First-principles data

Pm-3m NdZn(100) on Pnma CuSbS2(001)
functional: r²SCAN+rVV10
shortest distance across: 2.48 Å
interface dipole: -1.80 eV

P-4m2 AlInP2(112) [zincblende (110)] on I-42d ZnSiAs2(110), fit 3
functional: r²SCAN+rVV10
remark: not checked against measurements
valence offset (film less substrate): -0.46 eV
conduction offset (film less substrate): 0.02 eV